{"formula": "SrMgCr(PO4)2", "sg": "P-1", "xc": "Boltzmann equation in r2SCAN+U", "remark": "without scattering by spins", "lattice thermal conductivity anisotropy κ_max/κ_min at room temperature (r2SCAN+U, BTE)": 1.66, "κ_lat along the lowest-conductivity axis (T = 300 K, BTE, r²SCAN+U) [W/mK]": 1.43, "isotropically averaged lattice contribution to the thermal conductivity at room temperature (DFT+U, r2SCAN functional) [W/mK]": 1.90}
{"formula": "SrNb4VO12", "sg": "P1", "xc": "Boltzmann equation in r2SCAN+U", "remark": "without scattering by spins", "lattice thermal conductivity anisotropy κ_max/κ_min at room temperature (r2SCAN+U, BTE)": 1.56, "κ_lat along the lowest-conductivity axis (T = 300 K, BTE, r²SCAN+U) [W/mK]": 2.60, "average lattice thermal conductivity at room temperature from the Boltzmann transport equation with r2SCAN+U [W/mK]": 3.43}
{"formula": "tetragonal ZnMnSnO4", "sg": "No. 91", "xc": "Boltzmann equation in r2SCAN+U", "remark": "without scattering by spins", "lattice thermal conductivity anisotropy κ_max/κ_min at room temperature (r2SCAN+U, BTE)": 1.13, "r2SCAN+U phonon thermal conductivity at room temperature in the direction of poorest heat conduction [W/mK]": 6.07, "average lattice thermal conductivity at room temperature from the Boltzmann transport equation with r2SCAN+U [W/mK]": 6.34}
{"formula": "trigonal CdNi2F6", "sg": "No. 162", "xc": "Boltzmann equation in r2SCAN+U", "remark": "without scattering by spins", "lattice thermal conductivity anisotropy κ_max/κ_min at room temperature (r2SCAN+U, BTE)": 1.27, "κ_lat along the lowest-conductivity axis (T = 300 K, BTE, r²SCAN+U) [W/mK]": 5.56, "average lattice thermal conductivity at room temperature from the Boltzmann transport equation with r2SCAN+U [W/mK]": 6.58}
{"formula": "tetragonal GaMoO4", "sg": "No. 109", "xc": "Boltzmann equation in r2SCAN+U", "remark": "without scattering by spins", "lattice thermal conductivity anisotropy κ_max/κ_min at room temperature (r2SCAN+U, BTE)": 1.02, "κ_lat along the lowest-conductivity axis (T = 300 K, BTE, r²SCAN+U) [W/mK]": 12.10, "average lattice thermal conductivity at room temperature from the Boltzmann transport equation with r2SCAN+U [W/mK]": 12.16}
{"formula": "triclinic CuCd2(PO4)2", "sg": "No. 2", "xc": "Boltzmann equation in r2SCAN+U", "remark": "without scattering by spins", "lattice thermal conductivity anisotropy κ_max/κ_min at room temperature (r2SCAN+U, BTE)": 1.37, "κ_lat along the lowest-conductivity axis (T = 300 K, BTE, r²SCAN+U) [W/mK]": 3.21, "average lattice thermal conductivity at room temperature from the Boltzmann transport equation with r2SCAN+U [W/mK]": 3.89, "mean phonon thermal conductivity κph at room temperature and 50 nm grain size calculated using r2SCAN with a Hubbard U correction [W/mK]": 2.3}
{"formula": "trigonal BaCoTeO6", "sg": "No. 149", "xc": "Boltzmann equation in r2SCAN+U", "remark": "without scattering by spins", "lattice thermal conductivity anisotropy κ_max/κ_min at room temperature (r2SCAN+U, BTE)": 1.76, "κ_lat along the lowest-conductivity axis (T = 300 K, BTE, r²SCAN+U) [W/mK]": 4.25, "isotropically averaged lattice contribution to the thermal conductivity at room temperature (DFT+U, r2SCAN functional) [W/mK]": 6.05}
{"formula": "triclinic CuZn2(AsO4)2", "sg": "No. 2", "xc": "Boltzmann equation in r2SCAN+U", "remark": "without scattering by spins", "lattice thermal conductivity anisotropy κ_max/κ_min at room temperature (r2SCAN+U, BTE)": 2.07, "κ_lat along the lowest-conductivity axis (T = 300 K, BTE, r²SCAN+U) [W/mK]": 3.68, "average lattice thermal conductivity at room temperature from the Boltzmann transport equation with r2SCAN+U [W/mK]": 5.78, "mean phonon thermal conductivity κph at room temperature and 50 nm grain size calculated using r2SCAN with a Hubbard U correction [W/mK]": 3.4}